Calculated properties

Formula	Space group	Method	Shear modulus [GPa]	Young's modulus [GPa]
TiAlLaSrO6	P4bm, tetragonal	DFT (r2SCAN)	120	298
cesium manganese nitride (CsMnN2)	Fd-3m, cubic	DFT (r2SCAN)	55	144
FeSi-type ReSi	-	DFT (r2SCAN)	99	264
nickel manganese oxide (Ni31MnO32)	Pmmm, orthorhombic	r2SCAN+U	106	273
scandium zirconium nitride (Sc2ZrN3)	I4/mmm, tetragonal	DFT (r2SCAN)	177	423
iron gallium boride (FeGaB)	Cmcm, orthorhombic	DFT (r2SCAN)	71	184
Ta5C4N	I4/m, tetragonal	DFT (r2SCAN)	211	522
Mn5Rh4Au4Sn intermetallic	Pmmn, orthorhombic	DFT (r2SCAN)	51	138